First-principles data

[EAM (force field)] Fe8Al3 [No. 166], (10-11) face, 10.3 Å thick film: surface energy γ = 1.71 J m-2
[OFR2] CrFe2Rh [No. 139] (remark: doubtful): net spin moment = 0.68 μ_B/atom
[r2SCAN+D4+SOC] BaPo [Fm-3m] (remark: doubtful: it includes the strain energy of another functional's geometry): formation enthalpy = -1.76 eV atom⁻¹
[MACE-MPA-0 (machine-learned potential)] IrRu3O8 [No. 71]: formation enthalpy = -1.12 eV atom⁻¹
[GGA-PBEsol] Au6In2Sn [C2/m], (100) surface, 8.7 Å film: avg. NN distance r_NN = 2.763 angstrom, z_max − z_min of the slab's atomic positions = 7.481 angstrom, min. internuclear distance = 2.706 angstrom
[LDA] ordered InSe0.75S0.25 [No. 186], substitutional chlorine on the sulfur site (Cl_S), site fraction 1/6 (remark: doubtful: it includes the strain energy of another functional's geometry): substitution energy = 0.54 eV
[BEEF-vdW] Ba2IrZnO6 [No. 225], substitutional fluorine on the oxygen site (F_O), site fraction 1/18 (remark: not the ground state; doubtful: it includes the strain energy of another functional's geometry): substitution energy = -1.50 eV
[r²SCAN] double perovskite Sr2ScNbO6 [No. 14], substitutional sulfur on the oxygen site (S_O) (site 2 of 3), site fraction 1/24 (remark: doubtful: the cell may not be fully relaxed): cell parameter a = 5.796 angstrom, length of lattice vector b = 5.791 angstrom, unit-cell edge length c = 9.918 angstrom, average nearest-neighbor distance at the 2-coordinate dopant site = 2.359 angstrom, change in average atomic volume = 2.981 %
[HSEsol] ZrTi3CrC5 [R3m], neutral Zr vacancy, 40-atom cell: density of states N(E) averaged over approximately E_F ± 0.4 eV = 0.268 states/eV per atom
[MACE-MPA-0+D3(BJ) (machine-learned potential)] Ba2TiSe4 [No. 11], neutral selenium monovacancy (V_Se) (site 2 of 3), 28-site supercell, all Δμ = 0 relative to the elemental phases: energy of formation = 3.26 eV
[LDA] NiTeS2 [No. 166]: density of states N(E) averaged over approximately E_F ± 0.2 eV = 0.716 states/eV per atom, mean magnitude of the group velocity on the Fermi surface = 5.141 10⁵ m/s
[PBEsol+SOC] LuYO4, (010) film, about 7 Å thick (on the ordered crystal's own axes): calculated min. direct gap = 2.687 eV
[TM] TaNb5C3 [No. 146], neutral antisite niobium on the tantalum sublattice (Nb_Ta), supercell of 36 atoms (remark: doubtful: the average over energy may be far from the value at the Fermi level itself, and can even change the other way): density of states N(E) averaged over approximately E_F ± 0.4 eV = 0.448 states/eV per atom
[B3PW91] Sn3Si3N8 [C2]: calculated largest spacing between adjacent energy levels near the Fermi level = 2.970 eV, calculated HOMO-LUMO energy gap ΔE_HL = 2.970 eV
[GGA-PBEsol] Nb4ZnSnC2 [No. 187], (11-20) face, 7.9 Å thick film: work function = 3.77 eV
[optPBE-vdW] 9R-barium ruthenate, substitutional arsenic on the ruthenium site (As_Ru) (site 2 of 2), site fraction 1/6: density of states N(E) averaged over approximately E_F ± 0.4 eV = 0.552 states/eV per atom